First-principles data

Formula	Space group	Case	Method	Remark	Result
gaseous GaH(NH3)⁺	-	doublet, cation of: amminehydridogallium	ωB97X-D3(BJ)	-	net Hirshfeld charge on the Ga atom 0.62 e; Hirshfeld charge on the terminal H atom bonded to the central Ga -0.04 e; sum of Hirshfeld atomic charges over the NH3 ligand 0.42 e; Hirshfeld spin on Ga 0.74; Hirshfeld Nα − Nβ for the terminal H on the central Ga 0.18; Hirshfeld spin on the ammonia ligand 0.07
boron carbide (B4C)	#8	interstitial Ni	G₀W₀@r2SCAN + r2SCAN relaxation energies	a lower state may be missing; less sure for a partly filled d or f shell; the host's gap may be too narrow; not converged with the cell's size; not checked against measurements	(+/0) thermodynamic transition level above the valence band edge 1.13 eV
perovskite CaTiO3 with 6 La for Ca and 6 Al for Ti in 8 formula units	-	one quasi-random cell, stress-free, space group Amm2, pseudocubic axes a ≤ b ≤ c	PBEsol on r2SCAN+rVV10 geometries	not checked against measurements	mean Born dynamical charge of aluminum in the a direction 2.93 e; mean Born charge of aluminum in the b direction 3.21 e; ⟨Z*cc⟩ of Al 3.21 e; mean Born dynamical charge of titanium in the a direction 6.63 e; mean Born charge of titanium in the b direction 5.19 e; ⟨Z*cc⟩ of Ti 5.19 e
[MoO2Cl2(OH)(H2O)]⁻(aq)	-	singlet with a distorted octahedral ligand arrangement	B3LYP-D4/C-PCM with no outer waters	-	largest harmonic vibrational wave number ν̃ 3815 1/cm